First-principles data

We ran transition-state theory on rev-vdW-DF2//r2SCAN+rVV10 (no better than guessing on published processes) on the initial uptake of bis(ethylcyclopentadienyl)ruthenium after the inhibitor hexamethyldisilazane (100 Pa; a full layer wherever it stays) on bare Ru(0001) versus amorphous Si3N4 with 4.3 NH2 and 4.3 NH per nm² (precursor at 10 Pa) (remark: this method missed its lab check on sticking probabilities; first steps on ideal surfaces, not a film's selectivity; one patch of a glass that a learned potential made; the slab has a lower form; this approach missed its lab check on selectivity; uptake on Ru(0001) is rough; uptake on Si3N4 is rough) and found that its log10 of the ratio of the uptake rate on Ru(0001) to that on Si3N4 at 150 °C is 15.8, its log10 of the ratio of the uptake rate on Ru(0001) to that on Si3N4 at 250 °C is 12.7 and its log10 of the ratio of the uptake rate on Ru(0001) to that on Si3N4 at 350 °C is 10.7.